(100) Pb<sub>4</sub>Se<sub>2</sub>SnTe<sub>3</sub> surface [I4mm, no. 107], film 8.9 angstroms in thickness by WC → E<sub>vac</sub> − E<sub>CBM</sub> 3.8 eV
(001) Ge<sub>2</sub>O<sub>6</sub>SnZn surface [C2/c, no. 15], film 10.6 angstroms in thickness by vdW-DF-C09 → E<sub>vac</sub> − E<sub>CBM</sub> 3.4 eV
(110) La<sub>4</sub>Se<sub>5</sub>Y surface [I4/mmm, no. 139], film 11.9 angstroms in thickness by r²SCAN+rVV10 → computed electronic band gap 0.0 eV
Ir<sub>6</sub>MoTa<sub>5</sub> [Pm, no. 6] by DFT-PBEsol → N(E) within ~0.4 eV of E<sub>F</sub> 0.714 states/eV per atom, mixing energy relative to MoIr and TaIr in the Pmma structure -6.242 meV atom⁻¹
(11-20) KLuO<sub>2</sub> surface [P6<sub>3</sub>/mmc, no. 194], film 6.7 angstroms in thickness by hybrid DFT (HSE06) → avg. NN distance r<sub>NN</sub> 2.227 Å, vertical distance between the film's topmost and bottommost nuclei 6.602 Å, minimum interatomic distance 2.062 Å
fergusonite lanthanum niobate, point defect Re<sub>Nb</sub>, site fraction 1/4 by vdW-DF-cx → net μ<sub>spin</sub> per cell 2 μ_B, maximum local spin moment 1.256 μ_B
AlGa<sub>3</sub>P<sub>2</sub>Sb<sub>2</sub> [R3m, no. 160], point defect Zn<sub>Ga</sub> (site 1 of 3), site fraction 1/12 by hybrid DFT (HSE06) → substitution energy 0.3 eV
(100) FeNi<sub>3</sub> surface [P4/nmm, no. 129], film 3.7 angstroms in thickness by SOGGA → N(E) within ~0.2 eV of E<sub>F</sub> 1.467 states/eV per atom, spin polarisation near the Fermi level -76.80 %, maximum local spin moment 2.858 μ_B
AtBrMg [C2/m, no. 12] by r²SCAN+D4+SOC → electron band mass 0.22 m_0
In<sub>3</sub>Te<sub>2</sub> [R-3m, no. 166] by DFT-PBEsol → bulk elastic modulus 37 GPa
(11-20) Ga<sub>4</sub>PdRh<sub>2</sub>Y surface [R-3m, no. 166], film 6.3 angstroms in thickness by DFT (r2SCAN) → avg. NN distance r<sub>NN</sub> 2.549 Å, vertical distance between the film's topmost and bottommost nuclei 4.580 Å, minimum interatomic distance 2.456 Å
Ge<sub>8</sub>S<sub>3</sub>Se<sub>3</sub>Te<sub>2</sub> [Cm, no. 8] by HISS → computed largest E<sub>g</sub> near the Fermi energy 1.405 eV, computed gap between the highest occupied and lowest unoccupied levels 1.405 eV